* anatase-type SnO2 (I41/amd), (001) surface, 20.8 Å film: GGA-PBEsol (remark: doubtful: the k-mesh, or the interpolation on it, may be too coarse) vacuum work function 6.11 eV [observed: SnO2 (P42/mnm): work function = 4.9 eV]
* CoNiSi4 (cobalt nickel silicide) (No. 59), (1 0 0) slab, 3.8 Å thin film: LDA vacuum work function 4.79 eV
* MgCdZnO3 (P21/m), (100) surface, 16.4 Å film: GGA-PBEsol vacuum work function 5.05 eV
* TaS2 (tantalum sulfide), two-dimensional crystal: optB88-vdW vacuum work function 6.19 eV